First-principles data

Crystal	Space group	System	Theory	Remark	Result
TiIrCu4	F-43m	+2.4% biaxial strain in the (001) plane, other dimensions held	r²SCAN	doubtful	total energy per atom referenced to zero strain 19.25 meV atom⁻¹
GaHSiSr	P3m1	+2.4% biaxial strain in the (10-10) plane, other dimensions held	PET-MAD-S 1.6+D3(BJ) (machine-learned potential)	-	softest optical mode frequency at q = 0 (negative if unstable) 118.5 cm-1
Zr-Nb-Co compound Zr2NbCo2	Immm	-	GGA-PBEsol	-	softest optical mode frequency at q = 0 (negative if unstable) 118.9 cm-1
barium copper oxide BaCu2O2	I41/amd	-	optB88-vdW	-	computed E_gap 1.6 eV